Simulation summary

Task: estimate the DFT (LDA) result for BaHSI (P6$_3$mc, No. 186) (remark: without LO-TO splitting).
Answer: highest zone-center phonon 2535 cm-1

Q: What does DFT (LDA) give for CaTiIrAl (F-43m) (remark: without LO-TO splitting)?
A: The highest zone-center phonon is 329 cm-1.

Q: What does SOGGA give for LaPdAs (P-6m2) (remark: without LO-TO splitting)?
A: The highest zone-center phonon is 221 cm-1.

Task: estimate the r2SCAN+D3(BJ) result for C$_6$H$_2$B$_2$Cl$_2$O$_4$ (P-1, No. 2) (under an applied pressure of 4 GPa) (remark: without LO-TO splitting).
Answer: highest zone-center phonon 3303 cm-1